Calculated properties

Calculations on Nb5C2N3 (space group R-3m, No. 166) with PET-OMAD-S (machine-learned potential) yield a formation energy from the elements of -0.99 eV atom⁻¹.
With DFT-PBEsol, we obtain for LuInAl2O6 (space group Cm) a directional harmonic mean hole mass ⟨1/mh*⟩⁻¹ of 3.362 m_0.
Calculations on AgSn (space group Pm-3m) (on the lattice of AgPb) with vdW-DF-C09 yield a near-Fermi-level density of states (DOS, window half-width ≈ 0.2 eV) of 0.372 states/eV per atom, an average vF of 11.50 10⁵ m/s, a stiffness matrix element C11 of 52.04 GPa and a stiffness matrix element C12 of 55.60 GPa.
With DFT-PBEsol, we obtain for GeSi3O8 (space group C2/m, No. 12) (ε_biax = -1.6% in the (001) plane) a cell length a of 8.357 Å, a b of 5.380 Å, a cell parameter along the c axis of 4.326 Å, a theoretical density of 4.864 g/cm3, a mean NN distance of 1.763 Å and a d_min(O–first shell) of 1.748 Å.